Computed values

gas-phase ion-pair formation e⁻ + Ta(NtBu)(OH) → Ta(NtBu)⁺ + OH⁻ + e⁻ / CCSD(T)//ωB97X-D3(BJ) (remark: not checked against measurements; a ground state's spin is unsure) / thermochemical threshold energy at 0 K: 10.31 eV
gas-phase ion-pair formation e⁻ + Ta(NMe2)2 → Ta(NMe2)⁻ + NMe2⁺ (rearranged) + e⁻ / CCSD(T)//ωB97X-D3(BJ) (remark: not checked against measurements) / thermochemical threshold energy at 0 K: 9.49 eV
the gas-phase dissociative ionization e⁻ + BMe2(dmae) → BMe(dmae) + CH3⁺ + 2 e⁻, dmae: 2-dimethylaminoethoxo / r2SCAN-D4//ωB97X-D3(BJ) (remark: not checked against measurements) / thermochemical threshold energy at 0 K: 13.88 eV
gas-phase dissociative ionization e⁻ + Zr(GeH3)(NMe2)3 → Zr(GeH3)(NMe2)2 + NMe2⁺ (rearranged) + 2 e⁻ / ωB97M-V//ωB97X-D3(BJ) (remark: not checked against measurements) / thermochemical threshold energy at 0 K: 9.80 eV
gas-phase dissociative ionization e⁻ + Y(OH)(OiPr)2 → Y(OH)(OiPr) + OiPr⁺ (rearranged) + 2 e⁻ / PBE0-D3(BJ)//ωB97X-D3(BJ) (remark: not checked against measurements) / thermochemical threshold energy at 0 K: 10.24 eV
gas-phase ion-pair formation e⁻ + SiCl3(StBu) → SiCl3⁻ + StBu⁺ (rearranged) + e⁻ / CCSD(T)//ωB97X-D3(BJ) (remark: not checked against measurements) / thermochemical threshold energy at 0 K: 7.32 eV
gas-phase dissociative ionization e⁻ + Ge(OH)(iPr-amd) → Ge(iPr-amd) + OH⁺ + 2 e⁻, iPr-amd: N,N'-diisopropylacetamidinato / PBE0-D3(BJ)//ωB97X-D3(BJ) (remark: not checked against measurements) / thermochemical threshold energy at 0 K: 16.93 eV
the gas-phase dissociative ionization e⁻ + Ga(NH2)(NHtBu)2 → Ga(NHtBu)2 + NH2⁺ + 2 e⁻ / PBE0-D3(BJ)//ωB97X-D3(BJ) (remark: not checked against measurements) / thermochemical threshold energy at 0 K: 14.71 eV
gas-phase dissociative ionization e⁻ + As(NHMe)3 → As(NHMe)2⁺ + NHMe + 2 e⁻ / ωB97M-V//ωB97X-D3(BJ) (remark: not checked against measurements) / thermochemical threshold energy at 0 K: 8.62 eV
the gas-phase dissociative ionization e⁻ + CoFCl(tmeda) → CoF(tmeda)⁺ + Cl + 2 e⁻, tmeda: tetramethylethylenediamine / PBE0-D3(BJ)//ωB97X-D3(BJ) (remark: not checked against measurements) / thermochemical threshold energy at 0 K: 9.73 eV
electron-induced dipolar dissociation of gaseous SbCl₂(NiPr₂) into Cl⁻ and SbCl(NiPr₂)⁺ / ωB97M-V//ωB97X-D3(BJ) (remark: not checked against measurements) / thermochemical threshold energy at 0 K: 6.59 eV
the gas-phase dissociative ionization e⁻ + V(SMe)4 → V(SMe)3⁺ (rearranged) + SMe + 2 e⁻ / r2SCAN-D4//ωB97X-D3(BJ) (remark: not checked against measurements) / thermochemical threshold energy at 0 K: 9.82 eV
gas-phase dissociative ionization e⁻ + V(NtBu)Cl3 → V(NtBu)Cl2⁺ + Cl + 2 e⁻ / B2GP-PLYP-D3(BJ)//ωB97X-D3(BJ) (remark: not checked against measurements) / thermochemical threshold energy at 0 K: 12.03 eV
the gas-phase ion-pair formation e⁻ + ZrCl3(dmae) → ZrCl3⁻ + dmae⁺ (rearranged) + e⁻, dmae: 2-dimethylaminoethoxo / PBE0-D3(BJ)//ωB97X-D3(BJ) (remark: not checked against measurements; a ground state's spin is unsure) / thermochemical threshold energy at 0 K: 8.94 eV
the gas-phase dissociative ionization e⁻ + Cr(CO)4(PH3) → Cr(CO)3(PH3) + CO⁺ + 2 e⁻ / PBE0-D3(BJ)//ωB97X-D3(BJ) (remark: not checked against measurements) / thermochemical threshold energy at 0 K: 15.81 eV
gas-phase dissociative electron attachment e⁻ + WCl5(NCMe) → WCl4(NCMe)⁻ (rearranged) + Cl, NCMe: acetonitrile / r2SCAN-D4//ωB97X-D3(BJ) (remark: not checked against measurements) / thermochemical threshold energy at 0 K: 0.55 eV
dissociative ionization of gas-phase NbF₄(NCO) by electron impact to give NbF₃(NCO)⁺ + F + 2e⁻ / CCSD(T)//ωB97X-D3(BJ) (remark: not checked against measurements) / thermochemical threshold energy at 0 K: 12.91 eV
gas-phase dissociative ionization e⁻ + Se(NEtMe)2 → Se(NEtMe)⁺ + NEtMe + 2 e⁻ / CCSD(T)//ωB97X-D3(BJ) (remark: not checked against measurements) / thermochemical threshold energy at 0 K: 9.34 eV
gas-phase ion-pair formation e⁻ + Sc(OH)(OEt)2 → Sc(OEt)2⁺ + OH⁻ + e⁻ / ωB97M-V//ωB97X-D3(BJ) (remark: not checked against measurements) / thermochemical threshold energy at 0 K: 9.28 eV
gas-phase dissociative ionization e⁻ + SeMe(NEt2) → SeMe⁺ + NEt2 + 2 e⁻ / CCSD(T)//ωB97X-D3(BJ) (remark: not checked against measurements) / thermochemical threshold energy at 0 K: 10.92 eV
the gas-phase dissociative ionization e⁻ + Y(NH2)(NEtMe)2 → Y(NH2)(NEtMe) + NEtMe⁺ (rearranged) + 2 e⁻ / PBE0-D3(BJ)//ωB97X-D3(BJ) (remark: not checked against measurements) / thermochemical threshold energy at 0 K: 8.66 eV
gas-phase dissociative ionization e⁻ + GeMe2(tBu) → GeMe2 + tBu⁺ + 2 e⁻ / CCSD(T)//ωB97X-D3(BJ) (remark: not checked against measurements; a structure keeps a stray imaginary mode) / thermochemical threshold energy at 0 K: 8.61 eV
gas-phase dissociative ionization e⁻ + Si(NMe2)(OEt) → Si(OEt) + NMe2⁺ (rearranged) + 2 e⁻ / PBE0-D3(BJ)//ωB97X-D3(BJ) (remark: not checked against measurements) / thermochemical threshold energy at 0 K: 9.69 eV
gas-phase dissociative electron attachment e⁻ + As(NHMe)3 → As(NHMe)2 + NHMe⁻ / B2GP-PLYP-D3(BJ)//ωB97X-D3(BJ) (remark: not checked against measurements) / thermochemical threshold energy at 0 K: 2.38 eV